Simulation summary

crystal; space group; system; theory; remark; work function Φ [eV]
Ti5MnPt6; Immm; (001) surface, 5.9 Å film; DFT (r2SCAN); doubtful; 4.40